Computed values

With DD-PBE0, we obtain for a substitutional nitrogen impurity (N_O) in amorphous Ga₂O₃ (O site, d(O–Ga) = 1.86, 1.94, 2.05, 2.08 Å in the pristine structure) (remark: a learned potential made the glass; not checked against measurements, and a related check on crystals missed; one site in one model) a ΔE_rxn of O vacancy filling (½N₂ reference, charge 0 → -1, E_F = E_C, negative when favored) of -1.20 eV and a ΔE_rxn of O vacancy filling (½N₂ reference, charge +2 → -1, E_F = E_C, negative when favored) of -3.33 eV.